Simulation summary

Calculations on the (20-21) facet of TbScSe₂ (space group P-3m1) with r2SCAN meta-GGA yield a surface energy of 0.90 J/m2.